Calculated properties

gaseous FeO(OH)2, name: dihydroxooxoiron
functional: binary-encounter-Bethe (BEB) theory on G0W0 levels//ωB97X-D3(BJ)
remark: not checked against measurements
peak total electron-impact ionization cross section: 9.13 Å²
electron energy at the peak of the ionization cross section: 102 eV

gaseous MoCpCl, name: chloro(cyclopentadienyl)molybdenum
functional: binary-encounter-Bethe (BEB) theory on G0W0 levels//ωB97X-D3(BJ)
remark: not checked against measurements
peak total electron-impact ionization cross section: 22.0 Å²
electron energy at the peak of the ionization cross section: 68 eV

gaseous AlMe(O2CH), name: (formato)(methyl)aluminium
functional: binary-encounter-Bethe (BEB) theory on Hartree-Fock orbitals with an ωB97M-V threshold
remark: this method missed its lab check
peak total electron-impact ionization cross section: 10.1 Å²

gaseous Ta(NtBu)(NEt2), name: (tert-butylimido)(diethylamido)tantalum
functional: binary-encounter-Bethe (BEB) theory on G0W0 levels//ωB97X-D3(BJ)
remark: not checked against measurements
peak total electron-impact ionization cross section: 35.3 Å²
electron energy at the peak of the ionization cross section: 68 eV